Computed values

diamond cubic elemental silicon in Fd-3m, #227, Zn interstitial
functional: r²SCAN with HSE06 band edges
remark: a lower state may be missing; a charge may not be stable
(+/2+) level relative to the valence band maximum: 0.27 eV
(+/2+) level's depth below the conduction band minimum: 0.87 eV

4H-SiC in P63mc, interstitial H
functional: DD-RSH-CAM
remark: a lower state may be missing; this method missed its lab check
(−/+) level relative to the valence band maximum: 1.89 eV
(−/+) level's depth below the conduction band minimum: 1.45 eV

YAl3N4 in Cm, Ru on Y's site, an ordered alloy
functional: hybrid DFT (HSE06)
remark: less sure for a partly filled d or f shell; a charge may not be stable; the carriers may be the host's own; the host's gap may be too narrow
(2+/3+) level relative to the valence band maximum: 0.01 eV
(2+/3+) level's depth below the conduction band minimum: 3.73 eV

wurtzite cadmium monosulfide in P63mc, #186, As on the Cd site
functional: G₀W₀@r²SCAN + r²SCAN+rVV10 relaxation energies
remark: a charge may not be stable; not converged with the cell's size; not checked against measurements
(+/2+) level relative to the valence band maximum: 0.43 eV

cubic lanthanum sesquioxide, Ge on the La site, site 8a, first coordination shell 6 × O, average site–O distance 2.45 Å
functional: r²SCAN with HSE06 band edges
remark: r2SCAN misplaces the host's 4f levels; the host's gap may be too narrow; this method missed its lab check
(−/+) level relative to the valence band maximum: 2.92 eV
(−/+) level's depth below the conduction band minimum: 2.00 eV

rhombohedral dibismuth tritelluride, C on the Te site, 6c site, 3 Bi and 2 Te neighbors at an average distance of 3.36 Å
functional: r²SCAN+rVV10 with HSE06 band edges
remark: spin-orbit coupling matters here, and is left out; this method missed its lab check
(2−/−) level relative to the valence band maximum: 0.42 eV
(2−/−) level's depth below the conduction band minimum: 0.42 eV

α-Al2O3 in R-3c, interstitial Au, net spin 0 μB at charge +3 and 1 μB at charge +2, in a metastable form at charge +2
functional: HISS
remark: the same atoms are lower as another defect; this method missed its lab check
(2+/3+) level relative to the valence band maximum: 2.69 eV
(2+/3+) level's depth below the conduction band minimum: 6.76 eV

alpha-quartz silicon(IV) oxide in P3221, #154, O vacancy complexed with B on the Si site, total spin moment of 0 μB in the +1 charge state and 1 μB in the 0 charge state, with a metastable structure in the 0 charge state
functional: HISS
remark: this method missed its lab check
(0/+) level relative to the valence band maximum: 5.98 eV
(0/+) level's depth below the conduction band minimum: 2.99 eV

gallium(III) antimonide-I, Ti interstitial
functional: DD-RSH-CAM
remark: an unsure finite-size correction; a lower state may be missing; spin-orbit coupling matters here, and is left out; less sure for a partly filled d or f shell; a charge may not be stable; this method missed its lab check
(+/2+) level relative to the valence band maximum: 0.28 eV
(+/2+) level's depth below the conduction band minimum: 0.74 eV

β-trisilicon tetranitride in P63/m, #176, H interstitial complexed with P on the Si site, ground-state configuration in each charge state
functional: hybrid DFT (HSE06)
remark: the pair may not be bound; not checked against measurements
(0/2+) level relative to the valence band maximum: 2.30 eV
pressure coefficient of the (+2/0) charge transition level with respect to the valence band edge: 9 meV/GPa
pressure derivative of the (+2/0) level depth below the conduction-band minimum: 4 meV/GPa

tetragonal zirconium(IV) oxide in P42/nmc, #137, B on the O site
functional: hybrid DFT (HSE06)
remark: an unsure finite-size correction; the host's gap may be too narrow
(3−/5+) level relative to the valence band maximum: 4.55 eV
(3−/5+) level's depth below the conduction band minimum: 1.19 eV

h-boron nitride in P63/mmc, #194, vanadium on the B site
functional: hybrid DFT (HSE06)
remark: less sure for a partly filled d or f shell; the host's gap may be too narrow; this method missed its lab check
(0/+) level relative to the valence band maximum: 2.02 eV
(0/+) level's depth below the conduction band minimum: 3.49 eV
(−/0) level relative to the valence band maximum: 4.59 eV
(−/0) level's depth below the conduction band minimum: 0.92 eV

free-standing puckered GeS ML with Ga at one Ge site
functional: r²SCAN+rVV10
remark: such values missed their lab check
(0/+) level relative to the valence band maximum: 0.39 eV
(0/+) level's depth below the conduction band minimum: 1.59 eV
defect level ε(+1/0) with respect to the vacuum level: -4.95 eV
(−/0) level relative to the valence band maximum: 1.21 eV
(−/0) level's depth below the conduction band minimum: 0.77 eV
defect level ε(0/-1) with respect to the vacuum level: -4.13 eV

hexagonal gallium mononitride, Co on the Ga site, ground-state configuration in each charge state
functional: DFT (r2SCAN)
remark: not checked against measurements
(0/+) level relative to the valence band maximum: 0.16 eV
pressure coefficient of the (+1/0) charge transition level with respect to the valence band edge: 0 meV/GPa
pressure derivative of the (+1/0) level depth below the conduction-band minimum: 36 meV/GPa

sphalerite zinc monoselenide, Ru on the Zn site
functional: hybrid DFT (HSE06)
remark: less sure for a partly filled d or f shell; the host's gap may be too narrow
(+/2+) level relative to the valence band maximum: 0.32 eV
(+/2+) level's depth below the conduction band minimum: 2.10 eV
(0/+) level relative to the valence band maximum: 0.96 eV
(0/+) level's depth below the conduction band minimum: 1.46 eV
(−/0) level relative to the valence band maximum: 1.67 eV
(−/0) level's depth below the conduction band minimum: 0.76 eV

an extra Mo atom in borosilicate glass with four B to 15 Si, mean over cells' lowest sites
functional: r²SCAN+rVV10 on r²SCAN geometries
remark: not checked against measurements; the glass is a bond-switching model; inside a band
(2+/3+) level relative to the valence band maximum: -0.18 eV

WTe2 (2H, freestanding monolayer) with an in-plane pair of adjacent V_Te defects
functional: dielectric-dependent range-separated hybrid r²SCAN
remark: such values missed their lab check
(0/+) level relative to the valence band maximum: 0.13 eV
(0/+) level's depth below the conduction band minimum: 1.77 eV
defect level ε(+1/0) with respect to the vacuum level: -5.07 eV
(−/0) level relative to the valence band maximum: 1.06 eV
(−/0) level's depth below the conduction band minimum: 0.84 eV
defect level ε(0/-1) with respect to the vacuum level: -4.14 eV

Si_i (within the layer) in free-standing single-layer MoSi2N4
functional: r²SCAN+rVV10
remark: the same atoms are lower as another defect; such values missed their lab check
(0/+) level relative to the valence band maximum: 0.37 eV
(0/+) level's depth below the conduction band minimum: 1.54 eV
defect level ε(+1/0) with respect to the vacuum level: -5.11 eV
(−/0) level relative to the valence band maximum: 2.11 eV
(−/0) level's depth below the conduction band minimum: -0.21 eV
defect level ε(0/-1) with respect to the vacuum level: -3.36 eV

cubic yttrium sesquioxide, Ti on the Y site, site 8a, first coordination shell 6 × O, average site–O distance 2.28 Å
functional: DD-RSH-CAM
remark: less sure for a partly filled d or f shell; the host's gap may be too wide; this method missed its lab check
(0/+) level relative to the valence band maximum: 4.29 eV
(0/+) level's depth below the conduction band minimum: 2.79 eV

N_i (within the layer) in free-standing single-layer WSi2N4
functional: rev-vdW-DF2
remark: the same atoms are lower as another defect; an unsure charge correction; such values missed their lab check
(2−/−) level relative to the valence band maximum: 2.62 eV
(2−/−) level's depth below the conduction band minimum: -0.55 eV
defect level ε(-1/-2) with respect to the vacuum level: -2.72 eV

sinoite (disilicon dinitride oxide), S on the O site
functional: r²SCAN with HSE06 band edges + a polaron self-interaction correction
remark: the host's gap may be too narrow; the carriers probably lie mostly on the host's atoms
(0/+) level relative to the valence band maximum: 0.81 eV
(0/+) level's depth below the conduction band minimum: 5.80 eV

monoclinic hafnium(IV) oxide in P21/c, #14, Tc on the Hf site, spin magnetic moments of 0 and 1 μB in charge states +3 and +2, respectively
functional: DFT (r2SCAN)
remark: the host itself traps this carrier about as well; this method missed its lab check
(2+/3+) level relative to the valence band maximum: 0.04 eV
(2+/3+) level's depth below the conduction band minimum: 4.55 eV

wurtzite indium mononitride in P63mc, #186, Na interstitial
functional: r²SCAN with HSE06 band edges + a hydrogenic model with r²SCAN's band mass
remark: an unsure finite-size correction; a lower state may be missing; this method missed its lab check
(0/+) level relative to the valence band maximum: 0.67 eV
(0/+) level's depth below the conduction band minimum: 0.01 eV

tetragonal barium metatitanate, As on the O site, substitutional site 1b, coordination number 2 with Ti ligands, mean bond length at the site 2.05 Å
functional: r²SCAN with HSE06 band edges
remark: the perfect host is probably unstable at 0 K; an unsure finite-size correction; the host's gap is unsure; this method missed its lab check
(3+/5+) level relative to the valence band maximum: 1.53 eV
(3+/5+) level's depth below the conduction band minimum: 1.78 eV